At the GGA-PBEsol level, YNi3Rh2 (space group P6/mmm) shows an E$_{form}$ of -0.27 eV atom⁻¹.
According to r²SCAN+D3(BJ), ordered Sc$_{0.8}$In$_{0.2}$N (space group C2/m, monoclinic) has an E$_{form}$ of -1.80 eV atom⁻¹.
At the SevenNet-0+D3(BJ) (machine-learned potential) level, Sr4Zr3SnO12 (space group P4/m) shows an E$_{form}$ of -3.12 eV atom⁻¹.
According to r²SCAN, CsKAgGaF$_{6}$ (space group F-43m, cubic) (remark: doubtful: it includes the strain energy of another functional's geometry) has an E$_{form}$ of -2.66 eV atom⁻¹.
At the LDA level, ZrScAg$_{6}$ (space group P-6m2, hexagonal) (remark: doubtful: it includes the strain energy of another functional's geometry) shows an E$_{form}$ of -0.11 eV atom⁻¹.
According to PET-MAD-S 1.6 (machine-learned potential), Al$_{6}$P$_{2}$As$_{3}$Sb (space group Cm, monoclinic) has an E$_{form}$ of -0.57 eV atom⁻¹.
According to GGA-PBEsol, Ge$_{2}$Si (space group C2/c, monoclinic) has an E$_{form}$ of 0.01 eV atom⁻¹.
At the GGA-PBEsol level, KYCdAs2 (space group Cmc21) shows an E$_{form}$ of -0.71 eV atom⁻¹.
At the rev-vdW-DF2 level, HfGeTe4 (space group Cmc21) shows an E$_{form}$ of -0.46 eV atom⁻¹.
At the r²SCAN level, Zr3O (space group P6322) shows an E$_{form}$ of -1.55 eV atom⁻¹.
At the GGA-PBEsol level, W$_{3}$Ag$_{2}$ (space group Fmmm, orthorhombic) shows an E$_{form}$ of 0.27 eV atom⁻¹.
At the r²SCAN level, In$_{6}$AsSb$_{5}$ (space group Cm, monoclinic) shows an E$_{form}$ of -0.26 eV atom⁻¹.
According to r²SCAN, InGaScAlO6 (space group Cm) (remark: doubtful: it includes the strain energy of another functional's geometry) has an E$_{form}$ of -2.78 eV atom⁻¹.
According to PW91, Pd$_{2}$Ni$_{2}$AuIn$_{5}$ (space group Pm, monoclinic) (remark: doubtful: it includes the strain energy of another functional's geometry) has an E$_{form}$ of -0.26 eV atom⁻¹.
According to SCAN, ordered Nb$_{2}$Si$_{0.5}$GeSn$_{1.5}$ (space group Imm2, orthorhombic) (remark: doubtful: it includes the strain energy of another functional's geometry) has an E$_{form}$ of 0.05 eV atom⁻¹.
At the PET-MAD-S 1.6+D3(BJ) (machine-learned potential) level, Al$_{6}$Ga$_{2}$P$_{7}$N (space group Cm, monoclinic) shows an E$_{form}$ of -0.66 eV atom⁻¹.
According to GGA-PBEsol, ordered Na$_{0.5}$Li$_{0.5}$LaTi$_{2}$O$_{6}$ (space group I4/mmm, tetragonal) has an E$_{form}$ of -3.11 eV atom⁻¹.
At the PET-MAD-S 1.6 (machine-learned potential) level, BaPb (space group Cmcm, orthorhombic) shows an E$_{form}$ of -0.81 eV atom⁻¹. As measured, it has a formation enthalpy of -150 kJ/mol.
According to GGA-PBE, TiCrAlC (space group P-3m1, trigonal) has an E$_{form}$ of -0.47 eV atom⁻¹.
At the LDA level, TiVO$_{4}$ (space group Cmcm, orthorhombic) (remark: doubtful) shows an E$_{form}$ of -3.01 eV atom⁻¹.
According to GGA-PBE, MoTaO$_{4}$ (space group P-42$_{1}$m, tetragonal) has an E$_{form}$ of -2.28 eV atom⁻¹.
At the r²SCAN level, TiVSi$_{4}$ (space group Amm2, orthorhombic) shows an E$_{form}$ of -0.40 eV atom⁻¹.
According to r²SCAN, Cs4SnGeI11Cl (space group Cm) has an E$_{form}$ of -1.20 eV atom⁻¹.
At the PBE+D3(BJ) level, GeSSe (space group P2$_{1}$/m, monoclinic) shows an E$_{form}$ of -0.26 eV atom⁻¹.
According to GGA-PBEsol, ordered CsPbCl$_{1.5}$I$_{0.5}$Br (space group Pmm2, orthorhombic) has an E$_{form}$ of -1.42 eV atom⁻¹.
According to rev-vdW-DF2, a sheet of GeSb2Se4 (space group R3m) (1 layer) has an E$_{form}$ of -0.20 eV atom⁻¹.
At the GGA-PBEsol level, wurtzite AlP (space group P63mc) shows an E$_{form}$ of -0.58 eV atom⁻¹. In the lab, AlP (F-43m) shows a formation enthalpy of -166.5 kJ/mol (single crystal, 298 K).
At the GGA-PBE level, TaSiC$_{2}$ (space group P6$_{3}$mc, hexagonal) (remark: doubtful: it includes the strain energy of another functional's geometry) shows an E$_{form}$ of 0.07 eV atom⁻¹.
According to PET-OMAD-S (machine-learned potential), antifluorite Li$_{2}$S has an E$_{form}$ of -1.36 eV atom⁻¹. In the lab, Li2S (Fm-3m) shows a formation enthalpy of -446 kJ/mol (298 K).
At the GGA-PBEsol level, PbSi$_{2}$GeSn$_{2}$ (space group P3m1, trigonal) shows an E$_{form}$ of 0.21 eV atom⁻¹.
At the GGA-PBE level, ordered CdSe$_{0.2}$Te$_{0.8}$ (space group R3m, rhombohedral) shows an E$_{form}$ of -0.48 eV atom⁻¹.
At the PET-OMat-S (machine-learned potential) level, FeSe (space group P4/nmm) (remark: doubtful: it includes the strain energy of another functional's geometry) shows an E$_{form}$ of -0.27 eV atom⁻¹. Measurements on FeSe (P4/nmm) find a formation enthalpy of -75.3 kJ/mol, or -0.39 eV/atom (298 K).